DFT results

According to r²SCAN+rVV10 and r²SCAN, AgCu3In4Te8 in P1 has an electron Frohlich coupling of 0.087, an electron polaron binding of 1.8 meV, an electron polaron mass of 0.053 m_e, a hole Frohlich coupling of 0.253, a hole polaron binding of 5.1 meV and a hole polaron mass of 0.46 m_e.